SnAl2ZnSb4 (I-42m) by HSE06 => computed band-gap energy 0.93 eV
IrGaSe3 (C2/m) by TASK => computed band-gap energy 0.82 eV
WAl2SiON4 (P3m1) by r2SCAN+rVV10 => computed band-gap energy 1.83 eV
CdCs2GeI6 (Fm-3m) by HSE06 => computed band-gap energy 1.20 eV
NiVO3 (P-1) by r2SCANh => computed band-gap energy 1.89 eV
InLuN2 (P3m1) by HSE06 => computed band-gap energy 1.75 eV
Zn6TlNaK2O8 (P1) by r²SCAN => computed band-gap energy 2.50 eV
AlLaSiO (P4/nmm) by HSE06 => computed band-gap energy 0.00 eV
Ga4PtW (F222) by r²SCAN => computed band-gap energy 0.66 eV
ZnLuPO (R-3m) by DD-r2SCANH with spin-orbit coupling => computed band-gap energy 1.93 eV
BaZnO2 (Pbca) by HSE06 => computed band-gap energy 4.16 eV
Sc4KSbS4 (P63/mmc) by r²SCAN => computed band-gap energy 0.00 eV
CuTmTe2 (P3m1) by HSE06 (remark: 4f levels left out) => computed band-gap energy 1.17 eV
AlPdO2 (R-3m) by r²SCAN => computed band-gap energy 0.00 eV
MgZnO2 (Cmmm) by HSE06 => computed band-gap energy 3.77 eV [lab value: Mg0.5Zn0.5O (alloy): band gap 4.5 eV (film, metastable solid solution)]
MgGeTeO6 (P312) by G0W0 with spin-orbit coupling => computed band-gap energy 2.94 eV
B2O3NH3 (P21) by HSE06+D3 => computed band-gap energy 6.98 eV
Pb2SrSeS2 (Immm) by r2SCAN+rVV10 => computed band-gap energy 1.70 eV
GeBO3 (P21/c) by HSE06 => computed band-gap energy 6.03 eV
LiCuAl7O14H5 (R3m) by r²SCAN => computed band-gap energy 2.95 eV
CaB6O4N4 (C2/c) by HSE06 => computed band-gap energy 6.07 eV
FeMn2CsO6 (C2/m) by r2SCAN+U => computed band-gap energy 1.99 eV
Y3GeSe2 (Immm) by r²SCAN => computed band-gap energy 0.00 eV
Be2SnGeP4 (Pmn21) by HSE06 => computed band-gap energy 1.11 eV